Computed values

DFT (r2SCAN) predicts that Ba3ZrTi2O9 (Pmm2, no. 25) (under uniaxial strain of -1% in the [001] direction) has a longest center-to-vertex distance in the O coordination polyhedron of 2.144 Å and a mean transverse normal strain of 0.215 %.
DFT (r2SCAN) predicts that MgZnSiO4 (C2/m, no. 12) (under uniaxial strain of -3% in the [010] direction) has a longest center-to-vertex distance in the O coordination polyhedron of 1.660 Å and a mean transverse normal strain of 1.175 %.
DFT (PBE) gives Na12Au2CuAgO8 (Amm2) (-1% biaxial strain in the (001) plane) a longest center-to-vertex distance in the O coordination polyhedron of 2.438 Å and an out-of-plane strain normal to (001) of 0.457 %.
DFT (PBEsol) predicts that Ti2SO (Imm2, no. 44) has a longest center-to-vertex distance in the O coordination polyhedron of 2.195 Å.
DFT (PBE) predicts that HfV2O6 (C222, no. 21) has a longest center-to-vertex distance in the O coordination polyhedron of 1.950 Å.
DFT (r2SCAN) gives Ta2O5 (Pmm2) (-2% biaxial strain in the (001) plane) a longest center-to-vertex distance in the O coordination polyhedron of 2.192 Å and an out-of-plane strain normal to (001) of 1.409 %.
DFT (r2SCAN) gives TiCu3O4 (P2/m) (at 3 GPa) a longest center-to-vertex distance in the O coordination polyhedron of 2.009 Å and a relative change in volume ΔV/V0 of -2.271 %.
DFT (r2SCAN) gives ZrGeSi2O8 (C2/m) (at 6 GPa) a longest center-to-vertex distance in the O coordination polyhedron of 2.033 Å and a relative change in volume ΔV/V0 of -2.122 %.
DFT (PBEsol) predicts that SrHfTa2O8 (Cm, no. 8) ((001) plane strained biaxially by +1.5%) has a longest center-to-vertex distance in the O coordination polyhedron of 2.144 Å and an out-of-plane strain normal to (001) of 0.126 %.
DFT (r2SCAN) gives LiTi3O4 (Cmmm, no. 65) (P = 20 GPa) a longest center-to-vertex distance in the O coordination polyhedron of 2.114 Å and a relative change in volume ΔV/V0 of -7.788 %.
DFT (r2SCAN) predicts that SiO2 (C2221) (+2% uniaxial strain along [001]) has a longest center-to-vertex distance in the O coordination polyhedron of 1.613 Å and a mean transverse normal strain of 0.071 %.
DFT (PBEsol) gives β-gallium oxide (under uniaxial strain of +1% in the [010] direction) a longest center-to-vertex distance in the O coordination polyhedron of 2.092 Å and a mean transverse normal strain of -0.280 %.